Compound & Case & Theory & Remark & Position of the +3/+2 charge transition level relative to the valence-band maximum of 4H-SiC [eV] \\
\hline
a regular C-C bond with added N near the interface of SiO2 on the polar faces of 4H-SiC (model 4) & 1.1 Å into the 4H-SiC from interface 1, the Si face, (0001), of 4H-SiC against SiO2 & TASK & one site in one model; one charge is only metastable; the defect moves or rebonds away from this site; the same calculation in HSE06 missed its lab check & -0.95 \\